DFT results

Q: What does HSE06 ΔSCF on r²SCAN+rVV10 geometries give for a Cl atom (in Cl2H2O2W; bonded to W) of the adsorbed product of the step O-WCl3(OH)* + H2O → O-WCl2(OH)2* + HCl (earlier: WCl5 binds at O-H and loses Cl as HCl, then H2O replaces the grafted group's Cl with OH, releasing HCl) on SiO2(101) (α-cristobalite, single SiOH: 4.9 nm⁻²) (adsorbed at a surface density of 0.61 × 10¹⁴ per cm²) (remark: its lab check passed, but had no case like this; the product may have lower forms)?
A: The core-level Cl 2p3/2 binding energy (from the vacuum level of the adsorbate-free surface, calibrated to one measured line) is 204.89 eV.

Task: estimate the HSE06 ΔSCF on r²SCAN+rVV10 geometries result for a Cl atom (in Cl5Si2; bonded to Si; one of 5 alike) of the adsorbed product of the step O-H* + Si2Cl6 → O-Si(SiCl3)Cl2* + HCl (SiCl3 = trichlorosilyl) on OH/H2O-terminated GaN(0001) (3:1, one adsorbate on each top Ga atom) (adsorbed at a surface density of 0.95 × 10¹⁴ per cm²) (remark: its lab check passed, but had no case like this; the slab has an unscreened polarization field; the surface is metastable, as it has a lower form; the slab's own field lowers the top's lines by roughly 0.2 eV against the substrate's; the product may have lower forms).
Answer: core-level Cl 2p3/2 binding energy (from the vacuum level of the adsorbate-free surface, calibrated to one measured line) 204.73 eV